O12 P4 Sn1 Zn1 (No. 15) | r²SCAN + spin-orbit coupling | r²SCAN bandgap including SOC: 4.06 eV
ZnInF5·7H2O (No. 2) | hybrid DFT (HSE06) | computed minimum direct band gap: 6.45 eV | computed band gap with SOC: 6.45 eV
At1 P1 Zn2 (No. 122) | r²SCAN+rVV10 | electron effective mass for density of states calculations: 0.12 m₀ | effective DOS N_c (T = 300 K): 1.1e+18 cm⁻³ | energy separation to the next conduction band: 0.36 eV | effective mass of holes: 0.56 m₀ | hole DOS effective mass: 1.2 m₀ | N_v at 300 K: 3.2e+19 cm⁻³
Zr5P2S4 (R-3m) | r²SCAN+rVV10 | N_4d(E_F) of Zr in states/(eV·Zr atom): 0.54 | N_3p(E_F) of P in states/(eV·P atom): 0.042 | N_3p(E_F) of S in states/(eV·S atom): 0.056
Bi1 Ca1 O6 Sr1 Y1 (No. 118) | hybrid DFT (HSE06) | computed minimum direct band gap: 3.96 eV | computed band gap with SOC: 3.87 eV | computed direct band gap with SOC: 4.00 eV
nickel bismuth telluride (Ni2BiTe) (No. 187) | DFT (r2SCAN) | closest Ni–Ni contact distance: 2.55 Å | minimum nickel–tellurium bond distance d_min: 2.67 Å | minimum nickel–bismuth bond distance d_min: 2.70 Å
K3Rh2Cl9 (P63/mmc) | r²SCAN+rVV10 | Rh-site V_zz: -0.79 ×10²¹ V/m² | (V_xx − V_yy)/V_zz at the Rh site: 0.00
K2NaYBr6 (P21/c) | r²SCAN+rVV10 | effective mass of electrons: 9.70 m₀